First-principles data

Task: estimate the r2SCAN+D3(BJ)-ATM result for the neutral rhodium self-interstitial in Rb2KRhCl6 in P-3m1 (30-atom host supercell, chemical potentials taken from the elemental phases) (remark: doubtful: it includes the strain energy of another functional's geometry).
Answer: formation energy E_f 2.87 eV

Q: What does vdW-DF-C09 give for a neutral Sr vacancy in Sr2MgRhO6 in I4/m (30-atom cell, from the pure elements) (remark: not the ground state; doubtful: it includes the strain energy of another functional's geometry)?
A: The formation energy E_f is 9.63 eV.

Q: What does HSE06 give for neutral ytterbium on the platinum site in YbPtSb in F-43m (24-atom host supercell, chemical potentials taken from the elemental phases) (remark: doubtful: it includes the strain energy of another functional's geometry)?
A: The formation energy E_f is 2.49 eV.

Task: estimate the r2SCAN+rVV10 result for a neutral S vacancy (site 1 of 4) in W2Mo3S4Se6 in Cm (30-atom cell, from the pure elements) (remark: doubtful: it includes the strain energy of another functional's geometry).
Answer: formation energy E_f 3.34 eV

Q: What does rVV10 give for a neutral Zn vacancy in ZnC in P-3m1 (36-atom cell, C-rich) (remark: doubtful)?
A: The formation energy E_f is 0.37 eV.

Task: estimate the GGA-PBEsol result for a neutral neptunium vacancy in NpB6 (neptunium hexaboride) in P4/mmm (28-atom cell, B-rich growth conditions).
Answer: formation energy E_f 1.55 eV

Task: estimate the GGA-PBEsol result for a neutral arsenic vacancy (next to 4 Ga) in Ga4BAs5 in I-4 (40-atom host supercell, chemical potentials taken from the elemental phases) (remark: doubtful).
Answer: formation energy E_f 2.82 eV

Q: What does r²SCAN give for the neutral magnesium self-interstitial in MgFe2P2O8 in P1 (26-atom host supercell, chemical potentials taken from the elemental phases) (remark: doubtful: it includes the strain energy of another functional's geometry)?
A: The formation energy E_f is -1.00 eV.

Q: What does rev-vdW-DF2 give for the neutral lithium self-interstitial in Li2SrSnSe4 in I-42m (32-atom host supercell, chemical potentials taken from the elemental phases) (remark: doubtful: it includes the strain energy of another functional's geometry)?
A: The formation energy E_f is -0.19 eV.

Q: What does r²SCAN give for a neutral niobium vacancy in NbCr in Pm-3m (32-atom cell, Cr-rich growth conditions)?
A: The formation energy E_f is 5.23 eV.

Task: estimate the LDA result for neutral vanadium on the gallium site (site 1 of 2) in V12Ga3Sn in Pmmm (32-atom host supercell, chemical potentials taken from the elemental phases) (remark: doubtful: it includes the strain energy of another functional's geometry).
Answer: formation energy E_f 0.56 eV

Q: What does GGA-PBEsol give for neutral lithium on the niobium site in ferroelectric LN (40-atom host supercell, chemical potentials taken from the elemental phases)?
A: The formation energy E_f is 12.47 eV.